DFT results

Task: estimate the DFT (r2SCAN) result for a neutral interstitial boron atom in SnIr6Sc5 (No. 12) (simulation box of 24 atoms).
Answer: maximum host-atom displacement Δr_max 0.302 angstrom

Task: estimate the hybrid DFT (HSE06) result for a neutral F interstitial in Mg6CdZnO8 (C2/m) (32-atom cell).
Answer: maximum host-atom displacement Δr_max 1.460 angstrom

Q: What does r2SCAN+D3(BJ) give for neutral interstitial selenium in Ga8TeSe5S2 (No. 156) (simulation box of 48 atoms)?
A: The maximum host-atom displacement Δr_max is 1.712 angstrom.

Task: estimate the DFT (r2SCAN) result for neutral interstitial germanium in VGeO4 (No. 82) (simulation box of 30 atoms).
Answer: maximum host-atom displacement Δr_max 0.755 angstrom

Task: estimate the DFT (r2SCAN) result for a neutral vacancy on the molybdenum sublattice (site 1 of 2) in Cr3Mo2Ta3N4 (No. 99) (simulation box of 48 atoms) (remark: doubtful).
Answer: maximum host-atom displacement Δr_max 0.056 angstrom

Q: What does DFT (r2SCAN) give for a neutral Co interstitial in FeCoNi4S8 (I-4m2) (28-atom cell)?
A: The maximum host-atom displacement Δr_max is 0.281 angstrom.

Q: What does DFT (r2SCAN) give for a neutral H interstitial in Ca2Ni4AlSi3 (P-4m2) (30-atom cell)?
A: The maximum host-atom displacement Δr_max is 0.165 angstrom.

Q: What does DFT (r2SCAN) give for neutral interstitial lanthanum in Rh3La4 (No. 220) (simulation box of 28 atoms)?
A: The maximum host-atom displacement Δr_max is 1.634 angstrom.